Computed values

1. orthorhombic In<sub>4</sub>Au<sub>3</sub>Ca<sub>2</sub>Ge<sub>2</sub> [No. 65]: r2SCAN PDOS(E<sub>F</sub>) of calcium 3d orbitals per eV per atom of Ca 0.32, PDOS(E<sub>F</sub>) of gold 5d orbitals per eV per atom of Au 0.070, PDOS(E<sub>F</sub>) of indium 5s orbitals per eV per atom of In 0.055, PDOS(E<sub>F</sub>) of indium 5p orbitals per eV per atom of In 0.37, PDOS(E<sub>F</sub>) of germanium 4s orbitals per eV per atom of Ge 0.062, PDOS(E<sub>F</sub>) of germanium 4p orbitals per eV per atom of Ge 0.41
2. tetragonal Pd<sub>2</sub>NiCo [No. 123]: r2SCAN PDOS(E<sub>F</sub>) of cobalt 3d orbitals per eV per atom of Co 1.07, PDOS(E<sub>F</sub>) of nickel 3d orbitals per eV per atom of Ni 1.18, PDOS(E<sub>F</sub>) of palladium 4d orbitals per eV per atom of Pd 0.57
3. orthorhombic Ni<sub>2</sub>CaSi [No. 63]: r2SCAN PDOS(E<sub>F</sub>) of calcium 3d orbitals per eV per atom of Ca 0.22, PDOS(E<sub>F</sub>) of nickel 3d orbitals per eV per atom of Ni 0.33, PDOS(E<sub>F</sub>) of silicon 3p orbitals per eV per atom of Si 0.29
4. AgZnAl2 [R-3m]: r2SCAN PDOS(E<sub>F</sub>) of silver 4d orbitals per eV per atom of Ag 0.051, PDOS(E<sub>F</sub>) of zinc 3d orbitals per eV per atom of Zn 0.010, PDOS(E<sub>F</sub>) of aluminum 3p orbitals per eV per atom of Al 0.24
5. Ba2CaBiO6 [Fm-3m]: r2SCAN PDOS(E<sub>F</sub>) of barium 5d orbitals per eV per atom of Ba 0.047, PDOS(E<sub>F</sub>) of calcium 3d orbitals per eV per atom of Ca 0.019, PDOS(E<sub>F</sub>) of bismuth 6s orbitals per eV per atom of Bi 0.00, PDOS(E<sub>F</sub>) of bismuth 6p orbitals per eV per atom of Bi 0.010, PDOS(E<sub>F</sub>) of oxygen 2p orbitals per eV per atom of O 0.97
6. monoclinic AlCu<sub>2</sub>Ni<sub>4</sub> [No. 11]: r2SCAN PDOS(E<sub>F</sub>) of nickel 3d orbitals per eV per atom of Ni 1.01, PDOS(E<sub>F</sub>) of copper 3d orbitals per eV per atom of Cu 0.15, PDOS(E<sub>F</sub>) of aluminum 3p orbitals per eV per atom of Al 0.23
7. orthorhombic CoY<sub>2</sub>Ge<sub>3</sub> [No. 25]: r2SCAN PDOS(E<sub>F</sub>) of yttrium 4d orbitals per eV per atom of Y 0.38, PDOS(E<sub>F</sub>) of cobalt 3d orbitals per eV per atom of Co 0.61, PDOS(E<sub>F</sub>) of germanium 4s orbitals per eV per atom of Ge 0.024, PDOS(E<sub>F</sub>) of germanium 4p orbitals per eV per atom of Ge 0.16
8. orthorhombic Rh<sub>5</sub>BaP<sub>3</sub> [No. 63]: r2SCAN PDOS(E<sub>F</sub>) of barium 5d orbitals per eV per atom of Ba 0.14, PDOS(E<sub>F</sub>) of rhodium 4d orbitals per eV per atom of Rh 0.43, PDOS(E<sub>F</sub>) of phosphorus 3p orbitals per eV per atom of P 0.19
9. Ag7Zn2Ga2 [Imm2]: r2SCAN PDOS(E<sub>F</sub>) of silver 4d orbitals per eV per atom of Ag 0.049, PDOS(E<sub>F</sub>) of zinc 3d orbitals per eV per atom of Zn 0.005, PDOS(E<sub>F</sub>) of gallium 4s orbitals per eV per atom of Ga 0.094, PDOS(E<sub>F</sub>) of gallium 4p orbitals per eV per atom of Ga 0.53
10. monoclinic PdBr<sub>3</sub>F [No. 12]: r2SCAN PDOS(E<sub>F</sub>) of palladium 4d orbitals per eV per atom of Pd 0.26, PDOS(E<sub>F</sub>) of bromine 4p orbitals per eV per atom of Br 0.26, PDOS(E<sub>F</sub>) of fluorine 2p orbitals per eV per atom of F 0.005
11. tetragonal AuRh<sub>3</sub>Y<sub>4</sub> [No. 123]: r2SCAN PDOS(E<sub>F</sub>) of yttrium 4d orbitals per eV per atom of Y 0.45, PDOS(E<sub>F</sub>) of rhodium 4d orbitals per eV per atom of Rh 0.58, PDOS(E<sub>F</sub>) of gold 5d orbitals per eV per atom of Au 0.091
12. Hf3Ru4Sb [R-3m]: r2SCAN PDOS(E<sub>F</sub>) of hafnium 5d orbitals per eV per atom of Hf 0.23, PDOS(E<sub>F</sub>) of ruthenium 4d orbitals per eV per atom of Ru 0.62, PDOS(E<sub>F</sub>) of antimony 5s orbitals per eV per atom of Sb 0.020, PDOS(E<sub>F</sub>) of antimony 5p orbitals per eV per atom of Sb 0.34
13. cubic Sn<sub>3</sub>Au<sub>4</sub> [No. 220]: r2SCAN PDOS(E<sub>F</sub>) of gold 5d orbitals per eV per atom of Au 0.088, PDOS(E<sub>F</sub>) of tin 5s orbitals per eV per atom of Sn 0.12, PDOS(E<sub>F</sub>) of tin 5p orbitals per eV per atom of Sn 0.41
14. tetragonal BiIn<sub>2</sub>Sc<sub>5</sub> [No. 140]: r2SCAN PDOS(E<sub>F</sub>) of scandium 3d orbitals per eV per atom of Sc 0.91, PDOS(E<sub>F</sub>) of indium 5s orbitals per eV per atom of In 0.011, PDOS(E<sub>F</sub>) of indium 5p orbitals per eV per atom of In 0.19, PDOS(E<sub>F</sub>) of bismuth 6s orbitals per eV per atom of Bi 0.014, PDOS(E<sub>F</sub>) of bismuth 6p orbitals per eV per atom of Bi 0.047
15. cubic AlCuLaCa [No. 216]: r2SCAN PDOS(E<sub>F</sub>) of calcium 3d orbitals per eV per atom of Ca 0.38, PDOS(E<sub>F</sub>) of lanthanum 5d orbitals per eV per atom of La 0.78, PDOS(E<sub>F</sub>) of lanthanum 4f orbitals per eV per atom of La 0.13, PDOS(E<sub>F</sub>) of copper 3d orbitals per eV per atom of Cu 0.16, PDOS(E<sub>F</sub>) of aluminum 3p orbitals per eV per atom of Al 1.20
16. Au3Ge2 [Cmcm]: r2SCAN PDOS(E<sub>F</sub>) of gold 5d orbitals per eV per atom of Au 0.12, PDOS(E<sub>F</sub>) of germanium 4s orbitals per eV per atom of Ge 0.070, PDOS(E<sub>F</sub>) of germanium 4p orbitals per eV per atom of Ge 0.50
17. rhombohedral PtIr<sub>2</sub>RuLa<sub>6</sub> [No. 146]: r2SCAN PDOS(E<sub>F</sub>) of lanthanum 5d orbitals per eV per atom of La 0.43, PDOS(E<sub>F</sub>) of lanthanum 4f orbitals per eV per atom of La 0.046, PDOS(E<sub>F</sub>) of ruthenium 4d orbitals per eV per atom of Ru 0.20, PDOS(E<sub>F</sub>) of iridium 5d orbitals per eV per atom of Ir 0.12, PDOS(E<sub>F</sub>) of platinum 5d orbitals per eV per atom of Pt 0.071
18. orthorhombic GaCuIrCa<sub>2</sub> [No. 44]: r2SCAN PDOS(E<sub>F</sub>) of calcium 3d orbitals per eV per atom of Ca 0.25, PDOS(E<sub>F</sub>) of iridium 5d orbitals per eV per atom of Ir 0.42, PDOS(E<sub>F</sub>) of copper 3d orbitals per eV per atom of Cu 0.072, PDOS(E<sub>F</sub>) of gallium 4s orbitals per eV per atom of Ga 0.045, PDOS(E<sub>F</sub>) of gallium 4p orbitals per eV per atom of Ga 0.66
19. orthorhombic Ga<sub>5</sub>InMg<sub>7</sub> [No. 44]: r2SCAN PDOS(E<sub>F</sub>) of indium 5s orbitals per eV per atom of In 0.13, PDOS(E<sub>F</sub>) of indium 5p orbitals per eV per atom of In 0.43, PDOS(E<sub>F</sub>) of gallium 4s orbitals per eV per atom of Ga 0.11, PDOS(E<sub>F</sub>) of gallium 4p orbitals per eV per atom of Ga 0.40
20. tetragonal SnIr<sub>4</sub>La<sub>2</sub>Sb<sub>3</sub> [No. 115]: r2SCAN PDOS(E<sub>F</sub>) of lanthanum 5d orbitals per eV per atom of La 0.76, PDOS(E<sub>F</sub>) of lanthanum 4f orbitals per eV per atom of La 0.12, PDOS(E<sub>F</sub>) of iridium 5d orbitals per eV per atom of Ir 0.65, PDOS(E<sub>F</sub>) of tin 5s orbitals per eV per atom of Sn 0.062, PDOS(E<sub>F</sub>) of tin 5p orbitals per eV per atom of Sn 0.32, PDOS(E<sub>F</sub>) of antimony 5s orbitals per eV per atom of Sb 0.037
21. La2AuZn4Al3 [P-4m2]: r2SCAN PDOS(E<sub>F</sub>) of lanthanum 5d orbitals per eV per atom of La 0.77, PDOS(E<sub>F</sub>) of lanthanum 4f orbitals per eV per atom of La 0.073, PDOS(E<sub>F</sub>) of gold 5d orbitals per eV per atom of Au 0.087, PDOS(E<sub>F</sub>) of zinc 3d orbitals per eV per atom of Zn 0.011, PDOS(E<sub>F</sub>) of aluminum 3p orbitals per eV per atom of Al 0.34
22. hexagonal SnPtY [No. 189]: r2SCAN PDOS(E<sub>F</sub>) of yttrium 4d orbitals per eV per atom of Y 0.37, PDOS(E<sub>F</sub>) of platinum 5d orbitals per eV per atom of Pt 0.14, PDOS(E<sub>F</sub>) of tin 5s orbitals per eV per atom of Sn 0.026, PDOS(E<sub>F</sub>) of tin 5p orbitals per eV per atom of Sn 0.17
23. YbOs2 [P63/mmc]: r2SCAN PDOS(E<sub>F</sub>) of ytterbium 5d orbitals per eV per atom of Yb 0.28, PDOS(E<sub>F</sub>) of ytterbium 4f orbitals per eV per atom of Yb 2.00, PDOS(E<sub>F</sub>) of osmium 5d orbitals per eV per atom of Os 0.95
24. BiRh2O5 [Pnma]: r2SCAN PDOS(E<sub>F</sub>) of bismuth 6s orbitals per eV per atom of Bi 0.10, PDOS(E<sub>F</sub>) of bismuth 6p orbitals per eV per atom of Bi 0.052, PDOS(E<sub>F</sub>) of rhodium 4d orbitals per eV per atom of Rh 0.67, PDOS(E<sub>F</sub>) of oxygen 2p orbitals per eV per atom of O 0.23